Q: What does PBEsol give for LaMnSi2 [Cmcm] (-1% biaxial strain in the (010) plane)?
A: The longest distance from Mn to its first shell of neighbours is 2.371 Å and the strain normal to the (010) plane is 0.817 %.

Q: What does LDA give for CoFe2Pt2 [I4mm]?
A: The density of states within about 0.2 eV of the Fermi level is 0.963 states/eV per atom, the spin polarisation near the Fermi level is -9.79 % and the largest spin moment on one atom is 2.607 μB.

Task: estimate the PBE+D3(BJ) result for antimony thiophosphate (SbPS4) [P3m1].
Answer: density of states within about 0.2 eV of the Fermi level 0.500 states/eV per atom

Q: What does PBE give for AuNi3 [Pm-3m]?
A: The calculated band gap is 0.00 eV.

Q: What does PET-MAD-S 1.6+D3(BJ) (machine-learned potential) give for ScGaO3 [R3c] (-2% biaxial strain in the (0001) plane)?
A: The energy relative to the unstrained cell is 11.08 meV/atom and the mean in-plane stress, positive in tension is -8.588 GPa.

Task: estimate the optB88-vdW result for PbSSeSn [R3m].
Answer: volume 28.5 Å³ per atom

Q: What does PBE give for Cl4CuMn [Cmmm] (remark: doubtful: it relaxed to a cell whose proportions differ from the given one's by over 8%)?
A: The volume is 22.9 Å³ per atom.

Task: estimate the MACE-MPA-0 (machine-learned potential) result for EuGe2-type calcium disilicide [P-3m1] (-2.25% biaxial strain in the (11-20) plane, other dimensions held).
Answer: lowest optical phonon at the zone centre (negative if imaginary) 190.8 cm⁻¹

Task: estimate the PBEsol result for theta-Al2O3 [C2/m] (+1% biaxial strain in the (001) plane).
Answer: lowest optical phonon at the zone centre (negative if imaginary) 186.4 cm⁻¹

Q: What does MACE-MPA-0 (machine-learned potential) give for NiCu3 [Pmmm] (-1.2% biaxial strain in the (001) plane)?
A: The energy relative to the unstrained cell is 2.784 meV/atom and the mean in-plane stress, positive in tension is -3.213 GPa.

Task: estimate the LDA result for BGaN2 [P-62m] (at 1 GPa).
Answer: mean electron mass 0.33 electron masses

Q: What does PBE give for Ca2CrO6Ti [P4/mmm]?
A: The net moment is 0.20 μB per atom.